Simulation summary

DFT-PBEsol gives a neutral Pb-on-S antisite (site 1 of 2) in Pb8S4SeTe3 [P-1] (32-atom cell, from the pure elements) a formation energy of 2.73 eV.